Task: estimate the DFT-r2SCAN result for Zn2TeSe [Cm] (remark: without LO-TO splitting).
Answer: highest phonon wavenumber at q = 0 (without LO–TO splitting) 233 cm⁻¹

Task: estimate the PBEsol+SOC result for PrMnSi [P4/nmm] (remark: doubtful).
Answer: magnetic moment per atom 0.12 μ_B/atom

Q: What does HSE06+D3 give for SeO2 [Pmc21] (+3% uniaxial strain along [010])?
A: The computed band gap is 5.23 eV.

Q: What does rev-vdW-DF2 give for TaSn2S2Se4 [P3m1] (remark: doubtful: it includes the strain energy of another functional's geometry)?
A: The formation energy from the elements is -0.53 eV per atom.

Task: estimate the DFT-r2SCAN result for FrBe2BO3F2 [R32].
Answer: orientationally averaged effective hole mass (harmonic average) 2.310 mₑ

Q: What does DFT-r2SCAN give for RbCdYBr5Cl [P1] (+2% uniaxial strain along [001])?
A: The static dielectric constant κ is 6.7.

Q: What does r²SCAN+D3(BJ) give for YSn [P21/m]?
A: The atomic volume is 27.1 Å³ per atom.

Q: What does DFT-HSE06 give for ZrNi2P2 [I4/mmm] (-0.5% biaxial strain in the (100) plane) (remark: without LO-TO splitting)?
A: The highest phonon wavenumber at q = 0 (without LO–TO splitting) is 496 cm⁻¹.

Task: estimate the DFT-r2SCAN result for W2VSi6 [C222].
Answer: DOS near E_F (about ±0.2 eV) 0.261 states/eV per atom

Q: What does DFT-PBEsol give for Ba4SeS3I4 [C2]?
A: The relative permittivity ε_r (electronic contribution, averaged over directions) is 4.713 and the long-wavelength refractive index n_∞ averaged over polarisation directions is 2.171.

Task: estimate the mTASK result for Zn3SSeTe [Imm2].
Answer: conduction-band effective mass 0.19 mₑ

Task: estimate the optB88-vdW result for Cs2Y2MgZnSe6 [Amm2].
Answer: conduction-band effective mass 0.60 mₑ

Task: estimate the MACE-MPA-0 (machine-learned potential) result for C3GeSi10 [R3m].
Answer: isotropic shear modulus μ (Hill approximation) 37.61 GPa, Young's modulus E in the Hill approximation 98.31 GPa, elastic modulus C11 112.5 GPa, elastic modulus C12 48.75 GPa, elastic modulus C13 66.48 GPa and elastic modulus C33 225.0 GPa

Q: What does SevenNet-0 (machine-learned potential) give for Ga6P3NSb2 [Cm]?
A: The B_0 is 55 GPa.

Task: estimate the PET-OMAD-S (machine-learned potential) result for Hf3In [Pm-3n].
Answer: longitudinal acoustic velocity (polycrystalline average) 3.491 km s⁻¹, polycrystalline shear wave velocity 1.734 km s⁻¹ and elastic Debye temperature θ_D 209.6 K

Task: estimate the DFT-r2SCAN result for Rb2LaBiTeS3 [Pm].
Answer: relative permittivity ε_r (electronic contribution, averaged over directions) 5.832 and long-wavelength refractive index n_∞ averaged over polarisation directions 2.415

Q: What does vdW-DF3-opt1 give for PtSeTe [C2/m]?
A: The DOS near E_F (about ±0.2 eV) is 0.382 states/eV per atom.

Q: What does DFT-HSE06 give for PdNiO2 [R-3m] (+1% biaxial strain in the (0001) plane, other dimensions held)?
A: The DOS near E_F (about ±0.2 eV) is 0.462 states/eV per atom, the Fermi velocity averaged over the Fermi surface is 3.797 10⁵ m/s, the strain-induced change in total energy is 2.645 meV per atom and the avg. in-plane stress (+ = tension) is 3.915 GPa.

Task: estimate the DFT-r2SCAN result for CaTlSbBr5Cl [P1].
Answer: formation energy from the elements -1.45 eV per atom

Q: What does DFT-r2SCAN give for CdPdAu6 [I4/mmm]?
A: The D_calc is 16.70 g cm⁻³, the average nearest-neighbor distance is 2.887 angstrom, the a is 4.083 angstrom, the unit-cell parameter c is 16.71 angstrom and the ⟨d⟩ from the Cd site to its 12 NNs is 2.896 angstrom.

Q: What does BEEF-vdW give for LaPdMnGe2 [I-4m2] (at 20 GPa)?
A: The computed band gap is 0.00 eV.

Q: What does DFT-PBEsol give for LaNi [R-3m]?
A: The lowest optical-branch frequency at the BZ center (negative for an imaginary mode) is 43.58 cm⁻¹.

Task: estimate the MACE-MPA-0 (machine-learned potential) result for SrAg2GeP [I4mm].
Answer: lowest optical-branch frequency at the BZ center (negative for an imaginary mode) 50.93 cm⁻¹

Q: What does DFT (LDA) give for Al6P2AsSb3 [P3m1]?
A: The formation energy from the elements is -0.32 eV per atom.

Task: estimate the DFT-PBEsol result for Li2MgZnH6 [R3] (at 6 GPa).
Answer: atomic volume 7.8 Å³ per atom

Task: estimate the DFT-PBEsol result for ZnLaAg2 [R-3m] (on the lattice of MgLaAg2).
Answer: computed band gap 0.00 eV

Q: What does PBE0+SOC give for RbKZrF6 [P312]?
A: The computed band gap is 9.81 eV.

Q: What does DFT-r2SCAN give for CaMg3Te4 [P-43m]?
A: The average κ_L at 300 K is 4.706 W/m-K and the orientation-averaged phonon thermal conductivity at 300 K for isotopically pure material is 4.832 W/m-K.

Q: What does MACE-MPA-0 (machine-learned potential) give for CaLa2SiO6 [R-3]?
A: The atomic volume is 12.6 Å³ per atom.

Q: What does DFT-r2SCAN give for WZ AlAs (-1.2% uniaxial strain along [0001])?
A: The strain-induced change in total energy is 1.554 meV per atom and the applied uniaxial stress (σ > 0 for tension) is -1.809 GPa.

Task: estimate the DFT-r2SCAN result for fluorite-type CoSi2 [Fm-3m].
Answer: a 5.315 angstrom, D_calc 5.092 g cm⁻³ and average nearest-neighbor distance 2.301 angstrom
When it is measured, a = 5.376 Å (fluorite type) and the density is 4.95 g/cm³ (cubic).

Task: estimate the BLYP result for MgTa3C [Pm-3m].
Answer: DOS near E_F (about ±0.2 eV) 1.036 states/eV per atom